Formula, Symmetry, Functional, Result
AlSiCN, P3m1, HSE06, theoretical smallest direct gap 5.40 eV; density ρ 3.25 g/cm^3; signed distance to the hull of all other phases (positive above) 35 meV/atom
Au₂Ag₃SbTe₄, "Cmc2₁, no. 36", r2SCAN+rVV10, net spin moment 0.00 Bohr magnetons per atom